{"formula": "clean Si(001)-2×1 with rebonded SB steps", "case": "reaction SiH4(g) → SiH3* + H* (dissociative adsorption) at the two atoms of the upper terrace's last dimer (bare Si and bare Si), 4.73 nm² cell", "xc": "HSE06-D3(BJ)//r²SCAN+rVV10", "remark": "not checked against measurements; the steps were kept buckled, though a level form with spins is lower in some methods", "adsorption energy before reaction (negative if bound) [eV]": -0.56, "reaction energy (from the separated reactants to the product) [eV]": -2.24}